Computed values

crystal; symmetry; system; method; computed largest gap near E_F [eV]; computed HOMO-LUMO gap [eV]
trigonal ordered LiNbSe1.5S0.5; P3m1; W substitutional on Nb (next to 3 S and 3 Se), 1/8 substitution; TASK; 0.729; 0.000
Ga7AlP6As2; Cmm2; B substituting for Ga (site 5 of 5), 7.14% B; GW (G0W0@HSE06); 1.851; 1.851